Calculated properties

* gas-phase reaction SeBr2 + H2O → SeBr(OH) + HBr: ωB97M-V//PBE0-D3(BJ) in PySCF (remark: not checked against measurements) enthalpy change of the reaction at 298 K 56.3 kJ/mol
* underdense amorphous InGaZnO4 of density 5.53 g/cm³, O atom (bonded to 3 In and 1 Zn; 3.71 Å from the defect) at interstitial H (charge -1; as H on metal; nearest metals In at 1.8 Å, In at 2.1 Å, Zn at 2.9 Å, In at 3.4 Å and In at 3.5 Å): HSE06 on r2SCAN geometries (remark: such values missed their lab check; a learned potential made the glass; usually not the lowest form at this charge) C_Q(¹⁷O) 2.91 MHz
* monoclinic (P21/c) HfO2 with C on 12.5% of the cation sites, stress-free, one quasi-random Hf28C4O64 cell: HSE06 on r2SCAN+rVV10 geometries (remark: not checked against measurements) calculated band gap (counting any defect levels) 5.40 eV
* β-Si3N4(0001) with 6.0 NH2/nm² and 6.0 NH/nm², band of the antisymmetric Si-N stretch of NH bonded to two Si (one mode per cell) at the reacting site after the step N-H* + SiMe3Cl → N-SiMe2Cl* + CH4, slab model with a cell area of 1.5 nm²: HSE06-D3(BJ) (remark: the product may have lower forms) mean bond distance of the stretching bonds 1.701 Å
* the gas-phase dissociative ionization e⁻ + RhF2(OH) → RhF2 + OH⁺ + 2 e⁻: CCSD(T)//ωB97X-D3(BJ) (remark: not checked against measurements) Eth (thermochemical, 0 K) 14.97 eV
* amorphous In-Ga-Zn oxide (In:Ga:Zn = 1:4:1), O atom (bonded to 1 In and 3 Ga at 1.87 to 2.34 Å), defect-free, quenched sample 1: r2SCAN with semicore states (remark: such values missed their lab check; a learned potential made the glass) C_Q(¹⁷O) 3.59 MHz
* isolated neutral Ar–Co atom pair, energetically lowest electronic state obtained: scalar-relativistic r2SCAN relative energy E_rel of the second-lowest vs. the lowest electronic configuration found at 1.4 Å 0.47 eV, relative energy E_rel of the second-lowest vs. the lowest electronic configuration found at 1.5 Å 0.58 eV, relative energy E_rel of the second-lowest vs. the lowest electronic configuration found at 1.6 Å 0.54 eV, relative energy E_rel of the second-lowest vs. the lowest electronic configuration found at 1.8 Å 0.08 eV, relative energy E_rel of the second-lowest vs. the lowest electronic configuration found at 2 Å 0.11 eV, relative energy E_rel of the second-lowest vs. the lowest electronic configuration found at 2.2 Å 0.07 eV
* elementary step Al(C2H5)3Br* + TiBr3* → Al(C2H5)2Br* + Ti(C2H5)Br3* on the Al-terminated (110) surface of γ-TiAl: optB88-vdW//rev-vdW-DF2 (remark: the same calculation in rev-vdW-DF2 missed its lab check) activation energy Ea (reference: reactants adsorbed separately) 0.29 eV
* clean (100)-oriented MgO surface, surface O atom (bonded to H and 5 Mg; donating an H bond to Br; 0.1 Å above the adsorbate-free surface's top heavy atom) beside reacted HBr (split into Br (on Mg) and H (on O)), at a coverage of 0.71/nm²: r2SCAN+rVV10 (remark: other products may be lower) bond distance R(O–H) 1.01 Å, shortest O-Mg bond distance 2.10 Å, longest O-Mg bond distance 2.33 Å, d(H···Br) of the donated H-bond 2.06 Å
* NiAl (space group Pm-3m), free-standing 1.21 nm thick (110) film, 6 atomic layers, with 8.6 H atoms/nm² adsorbed in an ordered layer on the top face, 300 K, current along [1-10]: RPBE on rescaled r2SCAN geometries (remark: not checked against measurements) ballistic conductance per unit width 11.0 G₀/nm, specific ballistic conductance Gb/A 0.687 ×10¹⁵ S/m², specific ballistic conductance (G/A) divided by its bulk value 0.689, relative conductivity σ/σ_bulk (constant-τ approximation, same τ for both) 0.541, ballistic conductance normalized to the clean-film value in the same crystallographic direction 0.788
* isolated neutral C–Ir atom pair, vs. Ecm, classical scattering on the repulsive part of V(r), lowest state found: scalar-relativistic ωB97M-V (remark: not checked against measurements) diffusion cross section at 100 eV 2.53 Å², diffusion cross section at 300 eV 1.60 Å², diffusion cross section at 1000 eV 0.812 Å², diffusion cross section at 3000 eV 0.381 Å²
* gas-phase ion-pair formation e⁻ + Rh(Me-amd)(C2H4) → Rh(C2H4)⁺ + Me-amd⁻ + e⁻, Me-amd: N,N'-dimethylacetamidinato: r2SCAN-D4//ωB97X-D3(BJ) (remark: not checked against measurements) Eth (thermochemical, 0 K) 8.76 eV
* clean (010) face of orthorhombic NiSi (Pnma, shortest axis b), Ti atom (bonded to 4 Cl, and to Si of the surface) of intact adsorbed TiCl4, at a coverage of 0.89/nm²: r2SCAN ΔSCF on r2SCAN+rVV10 geometries (remark: its lab check passed, but had no case like this; the thin slab distorts; the surface is metastable, as it has a lower form; may be in another magnetic state; its calibration, in a metal, may not carry over; at best metastable, as a reacted form is lower; less sure for a transition metal in a compound) Fermi-referenced Ti 2p3/2 XPS binding energy calibrated to a single measured peak 453.68 eV
* Si (elemental silicon), (F_{i} + Ge_{Si}) complex, charge -1, atom: Si with 1 F at 1.88 Å, 3 Si at 2.37 Å and 1 Ge at 2.48 Å, 1.9 Å from the defect: r2SCAN ΔSCF (remark: such values missed their lab check; one k-point can split like atoms by about 0.3 eV; the frozen core may make Si's shifts 10 to 20% too large) EB(Si 2p) − EB(Si 2p, perfect crystal) -0.04 eV, initial-state term of ΔEB(Si 2p) (defective minus perfect crystal) -0.05 eV, final-state term of the Si 2p CLS (referenced to the defect-free bulk) 0.01 eV
* initially bare Al(111), after adsorbing 21.8 H per nm², 0.83 nm² cell: rev-vdW-DF2//r2SCAN+rVV10 (remark: a rebuilt layer, which a real surface needn't reach; r2SCAN+rVV10 missed its lab check on level shifts) work function (WF) 4.39 eV, change in work function from the unmodified surface 0.15 eV
* zb-ZnO:Li,B with Li on 16.7% and B on 16.7% of cation sites, fully relaxed, single Zn32Li8B8O48 SQS: HSE06 on r2SCAN+rVV10 geometries (remark: not checked against measurements) E_VBM − E_VBM(wurtzite), aligned at the anions -0.17 eV, conduction-band offset relative to the wurtzite phase, aligned at the anions -0.07 eV
* gas-phase dissociative ionization e⁻ + SiH2(NEt2)2 → SiH(NEt2)2⁺ + H + 2 e⁻: PBE0-D3(BJ)//ωB97X-D3(BJ) (remark: not checked against measurements) Eth (thermochemical, 0 K) 8.99 eV
* amorphous In-Ga-Zn-O (In:Ga:Zn = 3:1:1), O atom (bonded to 3 In and 1 Zn at 1.99 to 2.35 Å), quenched, defect-free, sample ID 2: DFT (r2SCAN) (remark: such values missed their lab check; a learned potential made the glass) C_Q(¹⁷O) 3.49 MHz, η (EFG) 0.32
* Al2O3 on As-terminated In0.5Ga0.5As(001), As dangling bond (backed by one Al, one Ga and one In) (charge +1; 0.9 Å into the In0.5Ga0.5As from the interface; nearest its centre are As at 0.0 Å, As at 2.5 Å and Ga at 2.6 Å) in a stack: PBEsol on HSE06 geometries (remark: atoms' shifts narrowly missed their lab check; one small model of the interface; the alloy is an ordered stand-in; atoms move off their sites; the defect has rebonded away from its first site) defect-induced As 3d core-level binding energy shift (initial-state approximation, single atom at 4.0 Å from the defect centre, highest-valued of 3 groups there) 0.21 eV, initial-state O 1s XPS shift produced by the defect at a single atomic site 4.0 Å from its center 0.16 eV, defect-induced Al 2p core-level binding energy shift (initial-state approximation, single atom at 4.1 Å from the defect centre, lower-valued of 2 groups there) 0.11 eV, initial-state Al 2p BE shift due to the defect for the atom with the higher of 2 distinct values 4.1 Å from its center 0.28 eV
* the CsCl-type NiAl(110) / about 10 Å of melt-quenched W2N / CsCl-type NiAl(110) junction, the lowest in energy of 3 small samples, listed from the bottom up, close-packed rows parallel: DFT-PBEsol (remark: the same calculation in r2SCAN missed its lab check; a learned potential made the glass; the film has reacted with the leads) rigid work of separation at the weakest rigid cut 3.33 J m⁻², relaxed work of separation at the weakest rigid cut 2.12 J m⁻², rigid work of separation (between the lower NiAl and the W2N) 3.33 J/m², rigid work of separation (between the W2N and the upper NiAl) 4.45 J/m²
* Ir(111) + 15.7 N/nm² (adsorbed on the bare surface), in-plane supercell area: 0.76 nm2: r2SCAN+rVV10 (remark: a rebuilt layer, which a real surface needn't reach) back-bond scission count per cell 30
* native oxide of tungsten, modeled as amorphous WO3 with 4.1 OH per nm², reaction O-H* + Hf(NMe2)4 → O-Hf(NMe2)3* + HNMe2 (with further changes of bonds; Hf(NMe2)4 = tetrakis(dimethylamido)hafnium), supercell area 1.46 nm², p_gas = 10 Pa: transition-state theory on r2SCAN+rVV10 (remark: this method missed its lab check on sticking probabilities; an upper limit; from a constrained structure, not a true saddle; one patch of a glass that a learned potential made; with estimated vibrations) log10 of the forward prefactor in s⁻¹ at 250 °C, with the adsorbed state as the initial state 12.2, log10 of the rate constant from the adsorbed state in s⁻¹ at 250 °C 5.4
* wurtzite GaN alloyed with Lu at 8.33% of the cation sites, (0001) film, biaxial strain ε = -2%, one quasi-random cation arrangement in a Ga44Lu4N48 cell: DFT (LDA) (remark: not checked against measurements) lattice constant a 3.131 Å, cell length c 5.236 Å
* clean (0001) surface of cobalt, reaction [C2H5O]* + HfCl4 → Cl* + [C2H5O]HfCl3 at a full inhibitor layer of ethanol (bound by EtOH → C2H5O* + ½ H2; 5.4 per nm²), less one molecule per cell,, supercell area 1.47 nm², p_gas = 10 Pa: transition-state theory on r2SCAN+rVV10 (remark: not checked against measurements; from a constrained structure, not a true saddle; other bonds change too; the reference layer relaxed to a lower form; the top may be a constrained point on the way into the layer; with estimated vibrations) log10(net TOF / s⁻¹) at 150 °C, without competing reactions 0.3, log10(net TOF / s⁻¹) at 250 °C, without competing reactions 0.4, log10(net TOF / s⁻¹) at 350 °C, without competing reactions 0.5
* gaseous GaCl(OH), name: chloro(hydroxo)gallium: ωB97M-V without VV10//ωB97X-D3(BJ) (remark: not checked against measurements) α_iso (static, electronic) 7.71 Å^3
* SiClOH(ads) on hex. MoSi2(10-11) (Si-term.): rev-vdW-DF2 adsorbate net charge from Bader charge analysis -0.50 e, Δφ on adsorption at 1.07 nm² per adsorbate -0.19 eV, top harmonic vibrational frequency of the adsorbed species 3500 cm⁻¹
* a-HfO2-coated a-InGaZnO4, model's only O atom bonded to two Hf, one Ga and one Zn in the amorphous HfO2 in a stack: PBEsol on HSE06 geometries (remark: atoms' shifts narrowly missed their lab check; one small model of the interface; the band offset between the layers probably has the wrong sign) initial-state XPS shift of the O 1s line relative to its mean position within the amorphous InGaZnO4 -0.38 eV
* fluorinated β-Ga2O3(010), θ(F) = 11.6 nm⁻², reaction Ga* + 3 F* + PMe3(g) → Ga vacancy + GaF3(PMe3)(g) at a top Ga atom (originally bonded to 3 F and 2 O), in-plane supercell area: 1.37 nm2: ωB97M-V//r2SCAN+rVV10 (remark: not checked against measurements; the surface is metastable, as it has a lower form) overall reaction energy per atom removed 3.21 eV
* formation of adsorbed Cp and SiCl3 from adsorbed cyclo[CH(SiCl3)CHCHCHCH] on silicon-terminated C49-TiSi2(021) (axis convention a < c < b): RPBE//rev-vdW-DF2 (remark: a much lower path may exist; DFT didn't follow the whole path) transition-state energy relative to the gas-phase reactant 1.81 eV
* CH3CHCHN(CH3)CH3 adsorbed on Al-terminated theta-CuAl2(001): rev-vdW-DF2 ΔE_ZPE upon adsorption 0.03 eV, adsorbate net charge from Bader charge analysis -1.52 e, Δφ on adsorption at 1.46 nm² per adsorbate -0.54 eV, top harmonic vibrational frequency of the adsorbed species 3037 cm⁻¹
* amorphous Al2O3 with 7.2 OH per 100 Å² of surface, reaction Ru(chd)(CO)3 → Ru(chd)(CO)2* + CO (Ru(chd)(CO)3 = tricarbonyl(1,3-cyclohexadiene)ruthenium), supercell area 1.11 nm², p_gas = 10 Pa: transition-state theory on rev-vdW-DF2//r2SCAN+rVV10 (remark: this method missed its lab check on sticking probabilities; one patch of a glass that a learned potential made; other bonds change too; the slab has a lower form) log10(net TOF / s⁻¹) at 150 °C, without competing reactions -10.1, log10(net TOF / s⁻¹) at 250 °C, without competing reactions -8.4, log10(net TOF / s⁻¹) at 350 °C, without competing reactions -7.2, log10(net TOF / s⁻¹) at 450 °C, without competing reactions -6.3
* CoPdP (space group P4/nmm), r2SCAN structure: r2SCAN + SOC ρ₀λ product along a (constant mean free path approximation) 34.5 ×10⁻¹⁶ Ω m², product of bulk resistivity and electron mean free path for current along c, with constant mean free path 33.4 ×10⁻¹⁶ Ω m², resistivity times electron mean free path (same λ for all states, from the directional mean of the conductivity) 34.1 ×10⁻¹⁶ Ω m²